Q: What does DFT-r2SCAN give for Ir4 Rh1 W1 (Cmmm, orthorhombic)?
A: The DOS at the Fermi level (SOC included) is 0.61 per eV per atom and the cohesive energy E_c including the spin-orbit interaction is 6.63 eV per atom.